Calculated properties

formula; space group; case; functional; result
cubic ZrAu2Al(110) slab; Fm-3m; 4.6 Å film; HSEsol; calculated band gap 0.0 eV
trigonal La2Fe3(10-10) slab; P-3m1; 7.0 Å film; r2SCAN; net magnetic moment 1.1 μB per atom
monoclinic BaPt4Pd8; C2/m; Pt_i (q = 0) center, 26-atom cell; r2SCAN; density of states within about 0.4 eV of the Fermi level 1.064 states/eV per atom
monoclinic ordered CdS0.75Se0.25(010) slab; C2/m; 9.6 Å film; LDA; density of states within about 0.2 eV of the Fermi level 0.252 states/eV per atom
NaCl-type thulium monosulphide; -; -; SevenNet-l3i5 (machine-learned potential); formation energy -1.9 eV per atom
rhombohedral BeHg6Te7; R3; Ga_Hg center (site 1 of 2), 1 in 12; r2SCAN; "lattice constant a 11.98 Å; lattice constant c 11.21 Å; mean distance from the doped site to its 4 nearest neighbours 2.691 Å; change in volume per atom -0.317 %"
ordered GaSe0.5S0.5; -; As_S center in a sheet, 1 in 8; PBEsol+D3; "net spin moment of the cell 1 μB; largest spin moment on one atom 0.174 μB"
triclinic IrRh2S8; P-1; -; PBEsol; volume 16 Å³ per atom
trigonal BaAlSnH(11-20) slab; P3m1; 4.6 Å film; HISS; calculated band gap 0.8 eV
wurtzite-derived Mg2SbN3(110) slab; Cmc21; 15.4 Å film; HISS+SOC; ionization potential 6.6 eV
orthorhombic La2Pd4AuSb3; C222; Cd_Sb center (4-fold site), 1 in 9; r2SCAN+SOC; density of states within about 0.4 eV of the Fermi level 0.479 states/eV per atom
tetragonal BeAg2SiSe4; I-4; Zn_Ag center (site 1 of 2), 1 in 10; PET-OMat-S+D3(BJ) (machine-learned potential); substitution energy -0.1 eV